DFT results

monoclinic Ba1 Co1 Ge1 Li1 (P2₁/m, #11) by PBE -> magnetic moment 0.00 μB/atom
cubic Al1 H1 O1 (P2₁3, #198) by r²SCAN -> magnetic moment 0.00 μB/atom
monoclinic C1 P2 Ti6 (C2/m, #12) by r²SCAN -> magnetic moment 0.00 μB/atom
orthorhombic Bi1 I1 O4 Pb3 (Cmcm, #63) by HSE06+D3 -> magnetic moment 0.00 μB/atom
hexagonal Hf4 N1 S1 (P6₃/mmc, #194) by r²SCAN -> magnetic moment 0.00 μB/atom
TmAgO2 (R-3m) by r²SCAN (remark: 4f moments left out) -> magnetic moment 0.00 μB/atom
orthorhombic Ga1 Ni1 Y2 (Amm2, #38) by r²SCAN -> magnetic moment 0.00 μB/atom
triclinic Ba1 P1 S4 (P1̄, #2) by r²SCAN+rVV10 -> magnetic moment 0.00 μB/atom
monoclinic Cl2 O5 W2 (C2/m, #12) by r²SCAN+D4 -> magnetic moment 0.00 μB/atom
TaNbV2O10 (P21/c) by r²SCAN+rVV10 -> magnetic moment 0.00 μB/atom
orthorhombic Al4 Ga1 Mo1 (C222₁, #20) by r²SCAN -> magnetic moment 0.00 μB/atom
trigonal Ga3 Ni1 Rh1 (P3m1, #156) by PBE -> magnetic moment 0.00 μB/atom